First-principles data

An O atom (bonded to 1 In, 1 Ga and 1 Zn; to 2 In, 1 Ga and 1 Zn without the defect; 2.85 Å from the defect) at an O vacancy (charge +2; the missing O was bonded to 1 In, 1 Ga and 2 Zn; nearest metals Zn at 2.0 Å, Ga at 2.1 Å, Zn at 2.1 Å, In at 2.9 Å and Zn at 3.1 Å) in low-density amorphous InGaZnO4 (4.75 g/cm³) was studied in HSE06 on r²SCAN geometries (remark: such values missed their lab check; a learned potential made the glass), where its quadrupole coupling C_Q of ¹⁷O equals 5.01 MHz.